Computed values

r2SCAN+rVV10 gives Sc2GeS5 (P-1) a net magnetization of 0.00 Bohr magnetons per atom.
r2SCAN+U gives Mg3Cu2O5 (C2) a net magnetization of 0.00 Bohr magnetons per atom.